Simulation summary

Task: estimate the PBEsol result for Hf₆SnGe₇ [C2/m, monoclinic].
Answer: volume per atom 18.6 Å^3/atom

Task: estimate the AM05 result for ZnBeS₂ [R3m, rhombohedral] ((0001) in-plane biaxial strain of +3%).
Answer: volume per atom 17.6 Å^3/atom